Simulation summary

Within hybrid DFT (HSE06), a (100)-oriented surface of TaZr₂Ge₂ [P4/mbm] (d_slab = 3.5 Å) is found to have a N(E) within ~0.2 eV of EF of 0.865 states/eV per atom.

A (101̄0)-oriented surface of Sn₂Ga₃CoLa₃ [P6̄2m] (d_slab = 12.8 Å) was studied in DFT (r2SCAN), where its N(E) within ~0.2 eV of EF equals 0.562 states/eV per atom.

A (112̄0)-oriented surface of NiPt₂PdGe₂ [P3m1] (d_slab = 8.0 Å) was studied in BEEF-vdW, where its N(E) within ~0.2 eV of EF equals 0.584 states/eV per atom.

Within r²SCAN+SOC, a (010)-oriented surface of YLa₅Sb₆ [C2/m] (d_slab = 13.6 Å) is found to have a N(E) within ~0.2 eV of EF of 0.151 states/eV per atom.

A (100) film of Mn2Ga5 (about 9 Å thick) was studied in DFT (PBEsol), where its N(E) within ~0.2 eV of EF equals 0.476 states/eV per atom, its spin polarization ratio near the Fermi energy equals -29.21 % and its largest on-site spin moment equals 2.850 μ_B.

LaRhNP [P4/nmm] was studied in hybrid DFT (HSE06), where its N(E) within ~0.2 eV of EF equals 0.243 states/eV per atom.

IrRu₃ [Pmmn] was studied in HSE12, where its N(E) within ~0.2 eV of EF equals 0.589 states/eV per atom.

Within DFT (PBEsol), Co4Pt2Cu [R-3m] is found to have a N(E) within ~0.2 eV of EF of 0.970 states/eV per atom, a spin polarization ratio near the Fermi energy of -65.66 %, a polycrystalline shear modulus in the Voigt-Reuss-Hill approximation of 112.3 GPa, an isotropic Young's modulus in the Voigt–Reuss–Hill (VRH) scheme of 290.2 GPa, an elastic modulus C11 of 432.6 GPa and an elastic modulus C12 of 162.4 GPa.

A (100)-oriented surface of CuBaSi [P4/nmm] (d_slab = 10.4 Å) was studied in DFT (PBEsol), where its N(E) within ~0.2 eV of EF equals 0.491 states/eV per atom.

A (110) thin film of lanthanum monoxide (about 10 Å thick, with neodymium in place of the outermost lanthanum) was studied in DFT (r2SCAN), where its N(E) within ~0.2 eV of EF equals 0.698 states/eV per atom, its spin polarization ratio near the Fermi energy equals 67.93 % and its largest on-site spin moment equals 3.208 μ_B.

A (0001)-oriented surface of In₂Cu₃ [P3̄m1] (d_slab = 21.5 Å) was studied in DFT (r2SCAN) (remark: doubtful), where its N(E) within ~0.2 eV of EF equals 0.306 states/eV per atom.

Within rVV10, a 2D form of CoTaTe₅ [Cmcm] (1-layer slab) is found to have a N(E) within ~0.2 eV of EF of 0.606 states/eV per atom.